DFT results

Compound  Method  Remark  Result
CH₂CNHCH₂ on the (0001) surface of ruthenium  rev-vdW-DF2  this method missed its lab check  ΔE_f (vs. CH₄(g), NH₃(g), H₂(g)) 2.22 eV
MoO2(CH3)Br adsorbed on Mo(110)  optB88-vdW//rev-vdW-DF2  the same calculation in rev-vdW-DF2 missed its lab check  formation energy (reference states: Mo(s), HBr(g), CH₄(g), H₂O(g), H₂(g)) -4.07 eV